According to PBEsol, harmonic, Tl6WO12 (R-3, rhombohedral) has a lowest optical phonon at Γ (negative if imaginary) by PBEsol of -29 cm⁻¹, a highest phonon at Γ without the LO shift by PBEsol of 778 cm⁻¹, a lowest phonon among the waves that double the cell (negative if imaginary) by PBEsol of -50 cm⁻¹, a most imaginary phonon (negative, or 0 if there is none) by PBEsol of -50 cm⁻¹ and a top of the phonon spectrum by PBEsol of 781 cm⁻¹.